Computed values

NiCl₂(ads) on (Al,Ni)-terminated NiAl(110) with preadsorbed Al (12.8 nm⁻²), cell cross-section 0.94 nm^2
functional: rev-vdW-DF2
remark: it may split as it lands
shortest interfacial Ni–Al bond, adsorbate Ni to surface Al: 2.35 Å
shortest interfacial Cl–Al bond, adsorbate Cl to surface Al: 2.25 Å
Ni–Cl bond length in the adsorbate: 2.32 Å